Formula & Method & Remark & Thermal conductivity (Allen-Feldman, 100 K) [W m⁻¹ K⁻¹] & Thermal conductivity (Allen-Feldman, 150 K) [W m⁻¹ K⁻¹] & Thermal conductivity (Allen-Feldman, 200 K) [W m⁻¹ K⁻¹] & Thermal conductivity (Allen-Feldman, 250 K) [W m⁻¹ K⁻¹] & Thermal conductivity (Allen-Feldman, 400 K) [W m⁻¹ K⁻¹] & Thermal conductivity (Allen-Feldman, 500 K) [W m⁻¹ K⁻¹] \\
\hline
a-O$_{0.5714}$In$_{0.1429}$Ga$_{0.1429}$Zn$_{0.1429}$ & r2SCAN+rVV10 & a learned potential made the glass; this method failed its lab check; its conductivities tend to be low & 0.462 & 0.595 & 0.682 & 0.742 & 0.833 & 0.860 \\